Calculated properties

Ni substituting for Ru at the Σ3 (111)[1-10] symmetric tilt grain boundary in RuAl with the CsCl structure (solute concentration at the boundary of 1 atom/0.62 nm²) was studied in PBEsol (remark: not checked against measurements), where its E_seg,min (from a substitutional site in bulk RuAl, negative if bound) equals 0.09 eV.